Simulation summary

HSE06 gives a Sc–Si defect pair (ScHf–SiHf) in monoclinic HfO2 (space group #14) (charge -2, spin 1/2, about C1 symmetry, nucleus: O with 3 Hf at 2.07 to 2.13 Å, 2.8 Å from the atom with the most spin) a net p spin on the atom (in its PAW sphere) of 0.019 electrons.
HSE06 gives Pt on Al's site in alpha-Al2O3 (space group R-3c) (charge 0, spin 1/2, about C1 symmetry, nucleus: O with 3 Al at 1.80 to 1.92 Å and 1 Pt at 2.14 Å, 2.14 Å from the atom with the most spin) a net p spin on the atom (in its PAW sphere) of 0.117 electrons.